Simulation summary

formula & space group & method & calculated band gap [eV] \\
\hline
SSe2Tl6 & P-3, #147 & HSE06+D3 & 0.9 \\
F4O3TaV & P3m1, #156 & r2SCAN meta-GGA & 3.4 \\
PoSeTe & P3m1, #156 & HSE06 with spin-orbit coupling & 0.0 \\
Fe2In2Th4GePO10 & P4mm & r²SCANh & 0.0 \\
Re3HSe4 & Cmcm & HSE06 hybrid DFT & 1.7 \\
HfLaMnO5 & C2, #5 & r²SCAN+U & 1.0 \\
B2H8Hg3Te2 & I213, #199 & HSE06 with spin-orbit coupling & 3.1 \\
B2Ga3Nb & P2/c, #13 & r2SCAN meta-GGA & 0.0 \\